Calculated properties

Rb2BrCl5 (space group R-3m) by HSE06, on the structure from r2SCAN+rVV10 -> electronic permittivity in HSE06 3.27
InSiHSe₄ (space group #3) by r2SCAN+rVV10 -> formation energy -0.35 eV per atom
Pb2TeI2 (space group P3m1) by vdW-DF3-opt2 -> volume 39.0 Å³ per atom
cubic sodium thioantimonate by r2SCAN -> density 2.87 g/cm³, energy above competing phases 5 meV/atom, cohesive energy 3.13 eV/atom
LiLuMgN2 (space group P3m1), temperature: 300 by r2SCAN -> lattice thermal conductivity in its best direction at 300 K by the Boltzmann equation in r2SCAN 12.75 W/(m K), mean lattice thermal conductivity with one isotope of each element at 300 K by the Boltzmann equation in r2SCAN 11.20 W/(m K), share of the heat-carrying phonons' scattering that is by four-phonon collisions at 300 K by the Boltzmann equation in r2SCAN 6 %, free path beyond which half of the heat is carried at 300 K by the Boltzmann equation in r2SCAN 67.3 nm
Ca₂BeN₂ (space group #139) by evGW0 from PBE -> least direct gap by evGW0 2.49 eV
K₂GeO₂ (space group #19) by r2SCAN+rVV10 -> formation energy -1.63 eV per atom
K₂ScReO₆ (space group #166) by r2SCAN -> density 4.80 g/cm³, energy above competing phases 98 meV/atom, cohesive energy 5.41 eV/atom
AcZn₃N₃ (space group #167) by r2SCAN -> mean electron effective mass 0.48 electron masses
ZrSnO₃ (space group #160) by r2SCAN -> volume 14.7 Å³ per atom
CaTl₂Bi (space group #225), wavelength: 300, thickness: 10 by PBEsol, from the optical spectrum -> plasma energy of the free electrons 5.60 eV
beta-copper(I) iodide (space group #164) by r2SCAN+rVV10 -> net magnetic moment 0.00 μB per atom
stishovite (silica) by r2SCAN -> net magnetic moment 0.00 μB per atom
Rh₂Be (space group #139) by linear response in r2SCAN -> electron-phonon coupling λ 0.60
NaBeP (space group #194) by a calculation of effective masses (r2SCAN on HSE06's structure, without spin-orbit coupling) -> mean hole mass 0.58 mₑ, density-of-states mass of the electrons 2.50 mₑ, electron mass in the lightest direction 0.53 mₑ, electron mass in the heaviest direction 0.89 mₑ, electrons' distance to the next band at their edge 0.93 eV, density-of-states mass of the holes 1.68 mₑ
TbNi2P2 (space group I4/mmm) by r2SCAN -> density 8.06 g/cm³, energy above competing phases -15 meV/atom, states at Fermi level 0.30 per eV per atom
In₂Te₂ICl (space group #6) by r2SCAN+rVV10 -> formation energy -0.67 eV per atom
LuHfW₃Re (space group #160) by anisotropic Eliashberg theory in PBEsol -> superconducting temperature by anisotropic Eliashberg theory 0.0 K
LiTaF6 (space group R-3) by r2SCAN -> volume 13.3 Å³ per atom
Cs₂GeI₃Cl (space group #44) by r2SCAN+rVV10 -> formation energy -1.33 eV per atom
lanthanum diselenide (space group #14) by r2SCAN+rVV10 -> density 6.33 g/cm³, energy above competing phases -11 meV/atom, cohesive energy 5.25 eV/atom
calcium bromide chloride (space group #62) by r2SCAN+rVV10, an upper bound -> depth of the polar well 0.0 meV per atom, barrier to reversing the polarisation 0.0 meV per atom
Ti₂NbC₃ (space group #194) by r2SCAN -> density 5.92 g/cm³, energy above competing phases 52 meV/atom, cohesive energy 7.29 eV/atom, states at Fermi level 0.39 per eV per atom
Ca₃InN (space group #221) by r2SCAN with the coupling to phonons -> Sommerfeld coefficient γ in r2SCAN 8.69 mJ/(mol K²)